Calculated properties

compound; symmetry; theory; result
BiInTe; Pnma; r2SCAN+rVV10; "mean Bi Bader volume 37.7 Å³; mean In Bader volume 25.2 Å³; mean Te Bader volume 40.7 Å³"
Ca2CeThN4; P2/m; r2SCAN; "mean Ca Bader volume 12.8 Å³; mean Ce Bader volume 16.9 Å³; mean Th Bader volume 18.8 Å³; mean N Bader volume 17.2 Å³"
La8NiGa2; C2/m; r2SCAN; "mean La Bader volume 29.3 Å³; mean Ni Bader volume 27.3 Å³; mean Ga Bader volume 32.6 Å³"
WCrIr2; I4/mmm; r2SCAN; "mean W Bader volume 13.2 Å³; mean Cr Bader volume 9.4 Å³; mean Ir Bader volume 17.0 Å³"
Ca2LaCu2Zn2Si4; Immm; r2SCAN; "mean Ca Bader volume 13.9 Å³; mean La Bader volume 21.6 Å³; mean Cu Bader volume 19.3 Å³; mean Zn Bader volume 16.1 Å³; mean Si Bader volume 23.0 Å³"
Li2Pb3CeSe6; C2/m; r2SCAN+rVV10; "mean Li Bader volume 4.3 Å³; mean Pb Bader volume 25.0 Å³; mean Ce Bader volume 19.6 Å³; mean Se Bader volume 34.8 Å³"
BiI3; P-31m; r2SCAN+rVV10; "mean Bi Bader volume 24.3 Å³; mean I Bader volume 48.9 Å³"
Na2HgPb; F-43m; r2SCAN; "mean Na Bader volume 10.4 Å³; mean Hg Bader volume 37.5 Å³; mean Pb Bader volume 41.5 Å³"
CaZn2N2; P-3m1; r2SCAN; "mean Ca Bader volume 11.5 Å³; mean Zn Bader volume 10.8 Å³; mean N Bader volume 14.1 Å³"
CaCuCmO3Cl; P4/nmm; r2SCAN+U; "mean Ca Bader volume 12.4 Å³; mean Cu Bader volume 10.3 Å³; Bader basin volume averaged over Cm sites 16.5 Å³; mean O Bader volume 12.2 Å³; mean Cl Bader volume 27.3 Å³"
PbZrO3; Pnma; r2SCAN; "mean Pb Bader volume 20.2 Å³; mean Zr Bader volume 9.9 Å³; mean O Bader volume 13.5 Å³"
Nb4MoRh5; Pmmm; r2SCAN; "mean Nb Bader volume 13.4 Å³; mean Mo Bader volume 14.0 Å³; mean Rh Bader volume 17.2 Å³"
Pd7AuGe2; I4/mmm; r2SCAN; "mean Pd Bader volume 16.8 Å³; mean Au Bader volume 18.0 Å³; mean Ge Bader volume 12.5 Å³"
Sr3Ca3Ru4O14; P1; r2SCAN; "mean Sr Bader volume 15.4 Å³; mean Ca Bader volume 12.1 Å³; mean Ru Bader volume 10.4 Å³; mean O Bader volume 12.7 Å³"
Sr3Ir2Zn4; C2/m; r2SCAN; "mean Sr Bader volume 20.0 Å³; mean Ir Bader volume 31.8 Å³; mean Zn Bader volume 21.7 Å³"
Ba3Pt8Ga; R3m; r2SCAN; "mean Ba Bader volume 21.5 Å³; mean Pt Bader volume 20.7 Å³; mean Ga Bader volume 17.5 Å³"